Formula  Symmetry  Theory  Result
K2B11C  I4mm  r2SCAN meta-GGA  B p partial density of states at the Fermi level 0.116 per eV per atom of any kind
Ga2GeHgP4  I-42m, tetragonal  r2SCAN meta-GGA  V/N 21.2 Å3/atom